Simulation summary

Crystal, System, Functional, Remark, Ground-state IAO charge of C [e]
SiO2/4H-SiC structure with polar interfaces, C atom (bonded to 1 P at 1.82 Å and 3 Si at 1.89 to 1.98 Å; bonded to the added P; 1.3 Å into the 4H-SiC from the interface at the Si face (0001) of 4H-SiC) at a Si dangling bond (backed by three C) with P in place of the Si (charge +1; spin moment 1 μB; 0.9 Å into the 4H-SiC from the interface at the Si face (0001) of 4H-SiC) in a stack, HSE06 hybrid DFT, one small model of the interface, -0.96